DFT results

1. CsVSSe2 (010) (P-1), 13.1 Å film: HSE06 hybrid DFT calculated band gap Eg 1.86 eV
2. Mo2AsP (P-6m2): r2SCAN meta-GGA lattice constant a 3.283 Å, c lattice constant 6.534 Å
3. SnSi4C2Ge3 (Cm), neutral Ge-on-C antisite (Ge_{C}), 30-atom cell: HSE06 hybrid DFT density of states within about 0.4 eV of the Fermi energy 0.104 states/eV per atom
4. HfNb2Ga2 (P4/mbm): vdW-DF-C09 density of states within about 0.2 eV of the Fermi energy 0.654 states/eV per atom